Simulation summary

[HSE06 on r2SCAN geometries] a-GaZnO (Ga:Zn = 5:1), O atom (neighbours Ga at 1.84 Å (which has 4 O), Ga at 1.85 Å (4 O), Ga at 1.92 Å (5 O); 2.44 Å from the defect) at interstitial H (charge 0; as unbonded H; nearest metals Zn at 2.4 Å, Ga at 2.6 Å, Ga at 2.7 Å, Ga at 2.7 Å and Ga at 2.8 Å) (remark: a learned potential made the glass; this form is never the stable one in HSE06): s-projected atomic spin population (PAW sphere) = 0.003 electrons, l = 1 projected spin population in the atom's PAW augmentation sphere = 0.026 electrons
[LAK on r2SCAN geometries] underdense amorphous InGaZnO4 of density 4.75 g/cm³, Zn atom (neighbours O at 1.93, 1.93 and 2.00 Å; H at 1.75 Å; nearest metal Ga at 2.85 Å; 1.75 Å from the defect) at an O vacancy holding one H (charge 0; as H on metal; the missing O was bonded to 3 In; nearest metals In at 1.8 Å, In at 2.0 Å, In at 2.2 Å, Zn at 3.1 Å and Zn at 3.3 Å) (remark: a learned potential made the glass; it may ionize in a larger cell; this form is never the stable one in HSE06): s-projected atomic spin population (PAW sphere) = 0.013 electrons, l = 1 projected spin population in the atom's PAW augmentation sphere = 0.020 electrons, n_d↑ − n_d↓ in the atom's PAW sphere = 0.008 electrons
[LAK on r2SCAN geometries] amorphous In-Ga-Zn oxide (In:Ga:Zn = 5:1:6), Zn atom (neighbours O at 1.93, 1.96, 2.02 and 2.07 Å; nearest metal In at 2.86 Å; 4.72 Å from the defect) at an O vacancy with one H 2.4 Å away (charge 0; as H on metal; the missing O was bonded to 2 In and 2 Zn; the metals nearest to the vacant site are In at 1.8 Å, In at 2.0 Å, In at 2.5 Å, Zn at 2.5 Å and Zn at 2.8 Å) (remark: a learned potential made the glass; it may ionize in a larger cell; this form is never the stable one in HSE06): s-projected atomic spin population (PAW sphere) = 0.003 electrons, l = 1 projected spin population in the atom's PAW augmentation sphere = 0.002 electrons, n_d↑ − n_d↓ in the atom's PAW sphere = 0.002 electrons
[r2SCAN meta-GGA] amorphous In-Ga-Zn-O (In:Ga:Zn = 2:1:1), O atom (neighbours Ga at 1.92 Å (which has 4 O), Zn at 2.13 Å (4 O), Zn at 2.13 Å (4 O), In at 2.28 Å (4 O); 4.52 Å from the defect) at an O vacancy (charge +1; the missing O was bonded to 2 In, 1 Ga and 1 Zn; nearest metals Ga at 2.2 Å, Zn at 2.2 Å, In at 2.4 Å, In at 2.7 Å and In at 3.2 Å) (remark: a learned potential made the glass; this form is never the stable one in HSE06): s-projected atomic spin population (PAW sphere) = 0.007 electrons, l = 1 projected spin population in the atom's PAW augmentation sphere = 0.043 electrons
[LAK on r2SCAN geometries] amorphous In-Ga-Zn oxide (In:Ga:Zn = 1:2:1), In atom (neighbours O at 2.10, 2.15, 2.15, 2.18, 2.20 and 2.27 Å; nearest metal In at 3.17 Å; 4.59 Å from the defect) at an O vacancy holding one H (charge 0; as H on metal; the missing O was bonded to 1 In, 2 Ga and 1 Zn; nearest metals Ga at 1.8 Å, In at 1.9 Å, Zn at 2.6 Å, Ga at 2.6 Å and In at 3.6 Å) (remark: a learned potential made the glass; this form is never the stable one in HSE06): s-projected atomic spin population (PAW sphere) = 0.003 electrons, l = 1 projected spin population in the atom's PAW augmentation sphere = 0.002 electrons, n_d↑ − n_d↓ in the atom's PAW sphere = 0.001 electrons